First-principles data

When Ti(N(CH3)2)2Cl2 adsorbed on Si/Ti-terminated C54-TiSi2(131) (axes a < b < c) is calculated with rev-vdW-DF2, the minimum adsorbate–surface Ti–Si distance is 2.63 Å, the shortest Ti_ads–Ti_surf distance is 2.99 Å, the minimum adsorbate–surface N–Ti distance is 2.08 Å, the minimum adsorbate–surface C–Ti distance is 2.58 Å, the minimum adsorbate–surface N–Si distance is 1.91 Å and the minimum adsorbate–surface Cl–Ti distance is 2.36 Å. When a pair made of a niobium substitutional on tin and an aluminum substitutional on tin (Nb<sub>Sn</sub>–Al<sub>Sn</sub>) in cassiterite (tin(IV) oxide) (charge +1, spin 1/2, about Cs symmetry, nucleus: Al with 6 O at 1.90 to 2.17 Å, part of the defect, 2.03 Å from the atom with the most spin) is calculated with DD-PBE0 on HSE06 geometries (remark: the isotropic part lacks core polarization), the ²⁷Al Fermi contact coupling A<sub>iso</sub> is -16.9 MHz and the b(²⁷Al) = (A<sub>∥</sub> − A<sub>iso</sub>)/2 is 0.99 MHz.